Computed values

## Ti2Fe7 (space group #69)
PBEsol+SOC results
electronic DOS in a window of about ±0.2 eV centered on the Fermi energy: 1.175 states/eV per atom
maximum spin magnetic moment on a single atom: 1.841 μB
largest single-atom μ_orb (magnitude): 0.047 μB

## La2Pd2In (space group P4/mbm)
HSE results
remark: doubtful
electronic DOS in a window of about ±0.2 eV centered on the Fermi energy: 0.351 states/eV per atom